Calculated properties

r2SCAN+rVV10 run on Mn2MoCl7 (space group C2) finished: volume = 22.5 Å³ per atom
HSE06 hybrid DFT run on cubic MoCaRa₂O₆ (space group Fm3̄m, No. 225) finished: magnetic moment = 0.00 μB per atom
r2SCAN meta-GGA run on hexagonal AlCrTiC (space group P6̄m2, No. 187) finished: largest atomic moment = 1.47 μB, magnetisation = 0.00 T, size of the spin polarisation at Fermi level = 0.0 %, lead of parallel spins over the best other order = -23.9 meV per magnetic atom
a learned potential, which relaxed it where DFT didn't run on orthorhombic AlHgBa (space group Pnma, No. 62) finished: volume, as a learned potential alone relaxes it = 27.51 Å³ per atom, formation energy, as a learned potential alone relaxes it = -0.432 eV per atom, energy above rivals, as a learned potential alone relaxes it = 52 meV per atom
r2SCAN+rVV10 run on TlSrBr3 (space group Pnma) finished: magnetic moment = 0.00 μB per atom
r2SCAN+rVV10 run on rock-salt EuSe (space group Fm3̄m, No. 225) finished: density = 6.83 g/cm³, energy above competing phases = -529 meV/atom, cohesive energy = 4.90 eV/atom, states at Fermi level = 0.28 per eV per atom; vs lab value: density 6.45 g/cm³ (halite), cohesive energy 861.8 kJ/mol, or 4.466 eV per atom (atomisation enthalpy at 298.15 K, weighted average of three measurements, Knudsen effusion mass spectrometry)
GGA-PBEsol run on cubic Co₃NTe (space group Fd3̄m, No. 227) finished: magnetic moment = 0.00 μB per atom
HSE06 hybrid DFT run on CsAgSiCl6 (space group P-421m) finished: calculated least direct gap = 4.18 eV
r2SCAN meta-GGA run on α-FeF₃ finished: largest atomic moment = 3.99 μB, magnetisation = 0.00 T, lead of parallel spins over the best other order = -188 meV per magnetic atom; vs lab value: ordered moment 4.45 μB (rhombohedral, for Fe, neutron diffraction), saturation magnetisation 0.004 T (300 K, weak ferromagnetic moment)
r2SCAN+U run on cubic Mn₃K₄O₈ (space group Pn3̄m, No. 224) finished: calculated band gap = 2.70 eV
r2SCAN+rVV10 run on hexagonal ScRbCl₃ (space group P6₃/mmc, No. 194) finished: largest atomic moment = 0.12 μB, magnetisation = 0.02 T, size of the spin polarisation at Fermi level = 52 %
r2SCAN+rVV10 run on Rb2PdSe2 (space group Immm) finished: formation energy = -1.05 eV per atom
HSE06 hybrid DFT run on monoclinic Hg₂OBr (space group C2/c, No. 15) finished: calculated least direct gap = 2.70 eV
r2SCAN+rVV10 run on rhombohedral PdNiAc₂O₆ (space group R3̄, No. 148) finished: formation energy = -2.42 eV per atom
r2SCANh run on tetragonal Ga₂CuPN₄ (space group I4̄, No. 82) finished: volume = 10.3 Å³ per atom
r2SCAN+U run on NiAs2O6 (space group P-31m) finished: shear modulus = 96 GPa, Young's modulus = 244 GPa